DFT results

- PtAu (space group R-3m), neutral vacancy on the platinum sublattice, 32-atom cell: DFT (r2SCAN) electronic DOS in a window of about ±0.4 eV centered on the Fermi energy 0.616 states/eV per atom
- Ti3CN2 (space group P21/m), neutral Ti vacancy (next to 2 C and 4 N), 24-atom cell: DFT-LDA electronic DOS in a window of about ±0.4 eV centered on the Fermi energy 0.246 states/eV per atom
- hexagonal Ta5Si3 (space group P63/mcm), Sc substituting for Ta (8-fold site), 1 in 20: DFT (PBEsol) electronic DOS in a window of about ±0.4 eV centered on the Fermi energy 0.663 states/eV per atom
- CuAl<sub>2</sub> (space group P-3m1), copper-site silver, 1 in 9: PBE+D3(BJ) (remark: doubtful) electronic DOS in a window of about ±0.4 eV centered on the Fermi energy 0.253 states/eV per atom
- fcc Al, substitutional mercury, 1 in 27: DFT-LDA electronic DOS in a window of about ±0.4 eV centered on the Fermi energy 0.388 states/eV per atom
- Hf<sub>3</sub>ZrTi<sub>2</sub>N<sub>6</sub> (space group P-1), neutral titanium on the hafnium site (site 1 of 2), 24-atom cell: r2SCAN+SOC electronic DOS in a window of about ±0.4 eV centered on the Fermi energy 0.384 states/eV per atom
- ordered Sn<sub>0.1</sub>Ge<sub>0.9</sub> (space group R3m), neutral tin on the germanium site (site 3 of 9), 30-atom cell: DFT (r2SCAN) electronic DOS in a window of about ±0.4 eV centered on the Fermi energy 0.035 states/eV per atom
- ordered Hf<sub>0.5</sub>Zr<sub>0.5</sub>W<sub>2</sub> (space group F-43m), tungsten-site chromium, 1 in 16: DFT (PBEsol) electronic DOS in a window of about ±0.4 eV centered on the Fermi energy 0.503 states/eV per atom